Computed values

Q: What does DFT-r2SCAN give for La18OTe35 (Pm)?
A: The density is 6.64 g/cm³, the energy above competing phases is 49 meV/atom, the cohesive energy is 4.47 eV/atom and the states at Fermi level is 0.16 per eV per atom.

Q: What does DFT-r2SCAN give for MnNi3Al4 (Cmmm)?
A: The largest atomic moment is 3.12 μB, the magnetisation is 0.00 T, the size of the spin polarisation at Fermi level is 0.00 % and the lead of parallel spins over the best other order is -35 meV per magnetic atom.

Q: What does DFT-HSE06 give for MgZr3Sn3O13 (P63)?
A: The calculated least direct gap is 5.34 eV, the calculated band gap with spin-orbit coupling is 5.33 eV, the density is 5.90 g/cm³ and the energy above competing phases is 87 meV/atom.

Q: What does DFT-r2SCAN give for the (021) facet of Ca2MgN2 (Cmc2_1) (remark: may be polar)?
A: The surface energy is 1.27 J/m².

Q: What does DFT-r2SCAN give for Hf4Sn2N3 (R-3m)?
A: The density is 10.89 g/cm³, the energy above competing phases is 143 meV/atom, the cohesive energy is 6.37 eV/atom and the states at Fermi level is 0.29 per eV per atom.

Q: What does r²SCAN+U give for NiCr2O4 (R-3m)?
A: The calculated band gap is 2.33 eV.
Experimentally, NiCr2O4 (spinel, Fd-3m) has an optical gap of 1.8 eV (ceramic, 298 K, direct-transition plot, UV-Vis absorption).

Q: What does HSE06, as a correction to r²SCAN+rVV10 give for the (010) facet of MoTe5O18 (Pc)?
A: The ionisation energy by HSE06 is 11.02 eV and the electron affinity by HSE06 at the most stable face is 7.94 eV.

Q: What does DFT-r2SCAN give for the (001) facet of LiRhAl2 (Cmme)?
A: The work function is 2.74 eV.

Task: estimate the DFT-r2SCAN result for ordered NaGa0.5Al0.5S2 (I-42m).
Answer: magnetic moment 0.00 μB per atom

Task: estimate the DFT-HSE06 result for Pb5O6 (R3c).
Answer: calculated band gap 2.68 eV

Q: What does DFT-r2SCAN give for Ta5Ge3B (P6_3/mcm)?
A: The bulk modulus is 218 GPa.

Task: estimate the DFT-r2SCAN result for Fe2Ge (P-3m1).
Answer: magnetic moment 1.59 μB per atom

Q: What does DFT-r2SCAN give for MoOsB4 (Pmmn)?
A: The formation energy is -0.37 eV per atom.

Task: estimate the r²SCANh result for BiRhTi4Sn14O40 (P-1).
Answer: volume 11.7 Å³ per atom

Task: estimate the DFT-r2SCAN result for the (11-6) surface of K2Sc6Se6S3 (P2/m).
Answer: surface energy 0.43 J/m²

Task: estimate the DFT-r2SCAN result for the (110) facet of Ta3Ni4Si4 (Immm) (nonmagnetic calculation).
Answer: surface energy 2.20 J/m²